Compound, Space group, System, Theory, Remark, Energy of formation [eV]
ordered W0.5Mo0.5Se0.5Te1.5, P3m1, "neutral antisite molybdenum on the tellurium sublattice (site 2 of 3), relative to the pure elements, supercell of 24 atoms", SevenNet-0 (machine-learned potential), doubtful: it includes the strain energy of another functional's geometry, 2.19
ZrOSe, P4/nmm, "neutral hydrogen interstitial, relative to the pure elements, supercell of 24 atoms", GGA-PBEsol, -, 1.79
KAu4Sn2, I4/mcm, "neutral native potassium interstitial, relative to the pure elements, supercell of 28 atoms", r2SCAN+rVV10, doubtful: it includes the strain energy of another functional's geometry, 0.05
BeGePAs, R3m, "neutral arsenic vacancy defect, relative to the pure elements, supercell of 28 atoms", GGA-PBEsol, -, 1.84
GeBiSb3Te7, P3m1, "neutral antimony vacancy defect (site 2 of 3), relative to the pure elements, supercell of 36 atoms", LDA, -, 1.71
InGaSe2, P-3m1, "neutral Ga vacancy, 32-atom cell, from the pure elements", r2SCAN+D3(BJ), -, 2.55
NbWS2Se2, P-6m2, "neutral selenium vacancy defect, relative to the pure elements, supercell of 24 atoms", optB88-vdW, doubtful: it includes the strain energy of another functional's geometry, 1.93
NbMoCN, P3m1, "neutral molybdenum vacancy defect, relative to the pure elements, supercell of 36 atoms", PET-MAD-S 1.6 (machine-learned potential), -, 1.56